DFT results

hexagonal Zr₅Sn₃ (P6₃/mcm) by GGA-PBE → lattice parameter along the a axis 8.535 angstrom, length of lattice vector c 5.808 angstrom; vs observed: a = 8.46, c = 5.78 Å (D8_8 type, single crystal, X-ray diffraction)